Calculated properties

r2SCAN+rVV10 predicts that wurtzite AlN co-doped with 25% Mg and 25% Hf on the cation sublattice, with the dopants restricted to every other basal plane (Al24Mg12Hf12N48 supercell, zero stress) has a mean net Bader charge of Mg of 1.69 e, a mean net Bader charge of Al of 2.48 e, a mean net Bader charge of Hf of 2.30 e and a mean net Bader charge of N of -2.24 e.
LAK + Boltzmann transport with a constant mean free path gives Bi3Se4 (R-3m) (r2SCAN structure) (remark: the same calculation in r2SCAN missed its lab check; without dispersion, so weakly bound layers or chains may lie too far apart; so anisotropic that a polycrystal's value can lie far from the mean) an ordinary Hall coefficient for B ∥ a and ω_cτ ≪ 1 at 295 K (R_H < 0 for electrons) of -13.2 ×10⁻¹⁰ m³/C, a low-field ordinary Hall coefficient R_H at 295 K for B ∥ c of 1.92 ×10⁻¹⁰ m³/C and a directional mean of the ordinary Hall coefficient for ω_cτ ≪ 1 at 295 K (R_H < 0 for electrons) of -8.13 ×10⁻¹⁰ m³/C.
optB88-vdW//rev-vdW-DF2 predicts that PH3 adsorbed on tetragonal MoSi2(110) with mixed Mo/Si termination (remark: the same calculation in rev-vdW-DF2 missed its lab check on binding energies) has a free energy of adsorption with harmonic vibrational contributions at 200 °C and 10 Pa of -0.36 eV, a free energy of adsorption with harmonic vibrational contributions at 300 °C and 10 Pa of -0.13 eV and a free energy of adsorption with harmonic vibrational contributions at 400 °C and 10 Pa of 0.09 eV.
scalar-relativistic MP2 predicts that an isolated neutral Cl–Ir atom pair (energies in the center-of-mass system, classical scattering by the repulsive branch of the lowest state identified) (remark: not checked against measurements) has a cross section for momentum transfer at an energy of 100 eV of 4.00 Å², a cross section for momentum transfer at an energy of 300 eV of 2.58 Å², a cross section for momentum transfer at an energy of 1000 eV of 1.41 Å² and a cross section for momentum transfer at an energy of 3000 eV of 0.727 Å².
r2SCAN+rVV10 gives wurtzite GaN with Zn on 18.8% of the cation sites and compensating vacancies on 6.25% of the N sites (stress-free, one quasi-random Ga39Zn9N45 cell, uniform polarization reversal through the layered hexagonal structure) (remark: not checked against measurements) a ferroelectric switching barrier of 350.5 meV per formula unit and an E_reversed − E_initial (dopants fixed in place) of 15.0 meV per formula unit.
LAK + Landauer transport gives Mg impurity at the bcc Mo Σ5 (310)[001] symmetric tilt GB (substituted for Mo, areal solute concentration 1.27 atoms/nm²) (remark: the same calculation in r2SCAN missed its lab check on pure metals' clean boundaries; may not be converged) a segregation-induced change in GB specific resistance of 0.195 fΩ m², an areal resistance of 0.898 fΩ m², a ⟨R⟩, average electron reflection probability of 51.5 % and a conductance per area from the Landauer formula of 0.5734 ×10¹⁵ S/m².
rev-vdW-DF2 on r2SCAN+rVV10 geometries gives a single O2 molecule on a pristine freestanding hexagonal SiO2 bilayer (remark: r2SCAN+rVV10 missed its lab check on the few such cases measured; partly strain, at r2SCAN+rVV10's lattice constant) an energy of the penetration transition state with respect to the free gas of 0.44 eV, a through-plane migration barrier (physisorbed state → TS) of 0.55 eV and an energy barrier from the in-pore well to the highest point of the permeation path of 0.52 eV.
B3LYP-D4/C-PCM with no outer waters predicts that the monocation [Cu(CH5N)(H2O)3]⁺ in water solution (roughly seesaw, singlet, ligand bound by 1 amine N; ligand, in any protonation state: methylamine) has a length of the O–H bond to the most positive H atom of 0.970 angstrom, a ZPE of 360.7 kJ mol⁻¹ and a coordination number of copper of 4.